{"formula": "Pb4Sn4S2Te5Se", "sg": "P2/m", "xc": "GGA-PBEsol", "ΔEf [eV per atom]": -0.4}
{"formula": "η-AuSn4", "sg": "Ccce", "xc": "SOGGA", "DOS near EF (about ±0.2 eV) [states/eV per atom]": 0.448}